DFT results

Calculations on Zn(CH₃)₂ + HI → Zn(CH₃)I + CH₄ (gas-phase protonolysis) with PBE0-D3(BJ)//ωB97X-D3(BJ) yield a ΔH of reaction at 298 K of -177.6 kJ/mol.

With PW6B95-D3(BJ)//ωB97X-D3(BJ), we obtain for the oxidative addition reaction Ni(CO)₃ + HCl → NiHCl(CO)₃ in the gas phase (remark: the same calculation in ωB97M-V missed its lab check on transition metals' reaction enthalpies) a ΔH of reaction at 298 K of 26.9 kJ/mol.

Calculations on the gas-phase abstraction Ni(acac)2 + H → Ni(CH3C(O)CHC(CH2)O)(acac) + H2 (acac: acetylacetonate) with r²SCAN-D4//ωB97X-D3(BJ) (remark: the same calculation in ωB97M-V missed its lab check on transition metals' reaction enthalpies; a ground state's spin is unsure) yield a ΔH of reaction at 298 K of -59.3 kJ/mol.

With r²SCAN-D4//ωB97X-D3(BJ), we obtain for the gas-phase conversion of WBr₅ to W(SiH₃)Br₄ via silylation by SiH₄ with release of HBr (remark: not checked against measurements; strong spin-orbit coupling is left out) a ΔH of reaction at 298 K of 76.9 kJ/mol.

With ωB97M(2)//PBE0-D3(BJ), we obtain for the gas-phase reaction cyclo[C(CH3)CH2CH2CH2CH2CH] → cyclo[C(CH3)CHCH2CH2CHCH] + H2 (remark: not checked against measurements) a molar reaction enthalpy at 298 K of 119.8 kJ/mol.

Calculations on the gas-phase reaction cyclo[C(CH2CH3)CH2CH2CH2CH] → cyclo[C(CH2)CH2CH2CH2CH] + CH3 with RPBE//PBE0-D3(BJ) yield a molar reaction enthalpy at 298 K of 267.2 kJ/mol.

With r²SCAN-D4//ωB97X-D3(BJ), we obtain for the gas-phase silylation TiBr4 + SiHCl3 → Ti(SiCl3)Br3 + HBr (remark: not checked against measurements) a ΔH of reaction at 298 K of 168.2 kJ/mol.

With PW6B95-D3(BJ)//ωB97X-D3(BJ), we obtain for the vapor-phase ligand metathesis of WCl₅ with AlI₃ giving WCl₄I and AlClI₂ (remark: not checked against measurements; strong spin-orbit coupling is left out) a ΔH of reaction at 298 K of -15.8 kJ/mol.